Q: What does HSE06 hybrid DFT give for N substituting for C in MgZr3C2 [P63/mmc] (1 in 12)?
A: The D(E) averaged from about 0.4 eV below to about 0.4 eV above EF is 0.398 states/eV per atom.

Q: What does HSE12s give for a neutral O self-interstitial (O_i) in Zr8C4O [P-4m2] (supercell size: 26 atoms)?
A: The D(E) averaged from about 0.4 eV below to about 0.4 eV above EF is 0.411 states/eV per atom.

Q: What does DFT (PBEsol) give for a neutral vacant Ni site (Va_Ni) (4-fold site) in scandium nickel phosphide ScNi6P4 [P-6m2] (supercell size: 33 atoms)?
A: The D(E) averaged from about 0.4 eV below to about 0.4 eV above EF is 0.537 states/eV per atom.

Task: estimate the r2SCAN meta-GGA result for intermetallic HfCu4Al [F-43m].
Answer: D(E) averaged from about 0.4 eV below to about 0.4 eV above EF 0.414 states/eV per atom

Q: What does vdW-DF3-opt2 give for Hf substituting for Pt in Pt2Si [I4/mmm] (1 in 16)?
A: The D(E) averaged from about 0.4 eV below to about 0.4 eV above EF is 0.386 states/eV per atom.

Task: estimate the HSEsol result for intermetallic Sr3Mg2 [P4/mbm].
Answer: D(E) averaged from about 0.4 eV below to about 0.4 eV above EF 0.826 states/eV per atom

Q: What does mBEEF give for Sr substituting for Ba (site 2 of 2) in Ba3Sc2BiO9 [P-3m1] (1 in 6)?
A: The D(E) averaged from about 0.4 eV below to about 0.4 eV above EF is 0.614 states/eV per atom.

Q: What does mBEEF give for a neutral vacant Ga site (Va_Ga) in intermetallic VMnGa [I4mm] (supercell size: 27 atoms)?
A: The D(E) averaged from about 0.4 eV below to about 0.4 eV above EF is 0.714 states/eV per atom.

Q: What does MS-PBEl give for Ti2C [P-62m]?
A: The D(E) averaged from about 0.4 eV below to about 0.4 eV above EF is 0.651 states/eV per atom.

Task: estimate the HSE12 result for Y substituting for Rh in A15 Cr3Rh [Pm-3n] (25% Y).
Answer: D(E) averaged from about 0.4 eV below to about 0.4 eV above EF 0.681 states/eV per atom

Q: What does PBEsol+SOC give for C11b Cr2Al [I4/mmm]?
A: The D(E) averaged from about 0.4 eV below to about 0.4 eV above EF is 0.778 states/eV per atom.

Task: estimate the DFT (PBEsol) result for intermetallic Ag2Cu [P4/mmm].
Answer: D(E) averaged from about 0.4 eV below to about 0.4 eV above EF 0.275 states/eV per atom